Simulation summary

Compound; Space group; Method; Result
Zn2CdMgS4; No. 156; SevenNet-0 (machine-learned potential); "shear modulus (Hill average) 22.32 GPa; Young's modulus (Hill average) 59.50 GPa; elastic constant C11 89.97 GPa; elastic constant C12 46.17 GPa; elastic constant C13 40.12 GPa; elastic constant C33 101.6 GPa"
Ni6ZrGe3Si3; No. 187; GGA-PBEsol; energy of formation -0.5 eV/atom
Ni2Fe3; No. 69; MACE-MPA-0 (machine-learned potential); energy of formation 0.0 eV/atom
ε-TiH2; -; r²SCAN; density of states within about 0.2 eV of the Fermi level 0.317 states/eV per atom